DFT results

* As₆NbP₂Ta₃ (space group Cm): DFT-r2SCAN (remark: doubtful: it includes the strain energy of another functional's geometry) ΔE_mix vs. C2/m Nb₂As₃P and C2/m Ta₂As₃P 2.775 meV/atom